DFT results

With transition-state theory with Eckart tunneling on PBE0-D3(BJ)//ωB97X-D3(BJ), we obtain for the gas-phase reaction Al(CH3CH(CH3)O)(CH3)2 + cyclo[CH2SiH2CH2SiH2] → Al(CH2SiH2CH2SiH2CH3)(CH3CH(CH3)O)(CH3) (second reactant: a molecular model of a carbosilane ring of two Si; surface modeled: a low-k organosilicate) (remark: not checked against measurements; another of the model's groups binds in the highest saddle, which may lie too low) a log₁₀ of the rate coefficient in cm³ molecule⁻¹ s⁻¹ at 100 °C in the high-pressure limit of -28.5, a log₁₀ of the rate coefficient in cm³ molecule⁻¹ s⁻¹ at 200 °C in the high-pressure limit of -26.0, a log₁₀ of the rate coefficient in cm³ molecule⁻¹ s⁻¹ at 300 °C in the high-pressure limit of -24.3 and a log₁₀ of the rate coefficient in cm³ molecule⁻¹ s⁻¹ at 400 °C in the high-pressure limit of -23.1.
With transition-state theory with Eckart tunneling on ωB97M-V//ωB97X-D3(BJ), we obtain for the gas-phase oxidative addition Rh(acac) + N2H4 → Rh(acac)(NH2)2 (acac: acetylacetonate) (remark: this method missed its lab check on rates; a ground state's spin is unsure; may be far slower at low pressure) a log₁₀ of the rate coefficient in cm³ molecule⁻¹ s⁻¹ at 100 °C in the high-pressure limit of -17.5, a log₁₀ of the rate coefficient in cm³ molecule⁻¹ s⁻¹ at 200 °C in the high-pressure limit of -16.9, a log₁₀ of the rate coefficient in cm³ molecule⁻¹ s⁻¹ at 300 °C in the high-pressure limit of -16.4 and a log₁₀ of the rate coefficient in cm³ molecule⁻¹ s⁻¹ at 400 °C in the high-pressure limit of -16.0.
With transition-state theory with Eckart tunneling on ωB97M-V//ωB97X-D3(BJ), we obtain for the exchange reaction MoO2Cl2(g) + Zn(C2H5)2(g) → MoO2(C2H5)Cl(g) + Zn(C2H5)Cl(g) (remark: not checked against measurements) a log₁₀ of the rate coefficient in cm³ molecule⁻¹ s⁻¹ at 100 °C in the high-pressure limit of -16.7, a log₁₀ of the rate coefficient in cm³ molecule⁻¹ s⁻¹ at 200 °C in the high-pressure limit of -16.6, a log₁₀ of the rate coefficient in cm³ molecule⁻¹ s⁻¹ at 300 °C in the high-pressure limit of -16.4 and a log₁₀ of the rate coefficient in cm³ molecule⁻¹ s⁻¹ at 400 °C in the high-pressure limit of -16.3.
With transition-state theory with Eckart tunneling on PW6B95-D3(BJ)//ωB97X-D3(BJ), we obtain for the reaction Si(CH3)4(g) + SiH4(g) → CH3Si(CH3)2SiH3(g) + CH4(g) (remark: not checked against measurements) a log₁₀ of the rate coefficient in cm³ molecule⁻¹ s⁻¹ at 100 °C in the high-pressure limit of -56.5, a log₁₀ of the rate coefficient in cm³ molecule⁻¹ s⁻¹ at 200 °C in the high-pressure limit of -47.2, a log₁₀ of the rate coefficient in cm³ molecule⁻¹ s⁻¹ at 300 °C in the high-pressure limit of -41.0 and a log₁₀ of the rate coefficient in cm³ molecule⁻¹ s⁻¹ at 400 °C in the high-pressure limit of -36.7.
Calculations on the reaction TaF5(g) + SiHCl3(g) → Ta(SiCl3)F4(g) + HF(g) with transition-state theory with Eckart tunneling on r2SCAN-D4//ωB97X-D3(BJ) (remark: not checked against measurements) yield a log₁₀ of the rate coefficient in cm³ molecule⁻¹ s⁻¹ at 100 °C in the high-pressure limit of -37.8, a log₁₀ of the rate coefficient in cm³ molecule⁻¹ s⁻¹ at 200 °C in the high-pressure limit of -33.0, a log₁₀ of the rate coefficient in cm³ molecule⁻¹ s⁻¹ at 300 °C in the high-pressure limit of -29.8 and a log₁₀ of the rate coefficient in cm³ molecule⁻¹ s⁻¹ at 400 °C in the high-pressure limit of -27.5.
With transition-state theory with Eckart tunneling on PW6B95-D3(BJ)//ωB97X-D3(BJ), we obtain for the gas-phase protolysis Rh(acac)3 + CH3OH → Rh(CH3O)(acac)2 + Hacac (Hacac: acetylacetone (enol), acac: acetylacetonate) (remark: the same calculation in ωB97M-V missed its lab check on rates; in ωB97M-V at 300 °C it's limited by the products' separation, so only an upper bound; a second search found a slower path, over a saddle) a log₁₀ of the rate coefficient in cm³ molecule⁻¹ s⁻¹ at 100 °C in the high-pressure limit of -26.9, a log₁₀ of the rate coefficient in cm³ molecule⁻¹ s⁻¹ at 200 °C in the high-pressure limit of -22.8, a log₁₀ of the rate coefficient in cm³ molecule⁻¹ s⁻¹ at 300 °C in the high-pressure limit of -20.9 and a log₁₀ of the rate coefficient in cm³ molecule⁻¹ s⁻¹ at 400 °C in the high-pressure limit of -19.7.
With transition-state theory with Eckart tunneling on PW6B95-D3(BJ)//ωB97X-D3(BJ), we obtain for gas-phase N2H4 activation by RhCl(CO) through oxidative addition to yield Rh(NH2)2Cl(CO) (remark: the same calculation in ωB97M-V missed its lab check on rates; part of the path wasn't followed, so the barrier may be higher; needs a change of spin, so may be far slower; a far lower saddle may exist; may be far slower at low pressure; another path may be far faster) a log10(k∞/cm³ molecule⁻¹ s⁻¹) at 100 °C on the triplet surface of -21.3, a log10(k∞/cm³ molecule⁻¹ s⁻¹) at 200 °C on the triplet surface of -19.6, a log10(k∞/cm³ molecule⁻¹ s⁻¹) at 300 °C on the triplet surface of -18.5 and a log10(k∞/cm³ molecule⁻¹ s⁻¹) at 400 °C on the triplet surface of -17.6.
Calculations on the gas-phase reaction SiCl3(CH2CH2CH3) + Si(NH2)3 → SiCl2(CH2CH2CH3) + SiCl(NH2)3 (second reactant: a molecular model of a K centre, which is a threefold Si with an unpaired electron; surface modeled: silicon nitride) with transition-state theory with Eckart tunneling on PBE0-D3(BJ)//ωB97X-D3(BJ) (remark: not checked against measurements) yield a log₁₀ of the rate coefficient in cm³ molecule⁻¹ s⁻¹ at 100 °C in the high-pressure limit of -19.6, a log₁₀ of the rate coefficient in cm³ molecule⁻¹ s⁻¹ at 200 °C in the high-pressure limit of -18.8, a log₁₀ of the rate coefficient in cm³ molecule⁻¹ s⁻¹ at 300 °C in the high-pressure limit of -18.2 and a log₁₀ of the rate coefficient in cm³ molecule⁻¹ s⁻¹ at 400 °C in the high-pressure limit of -17.8.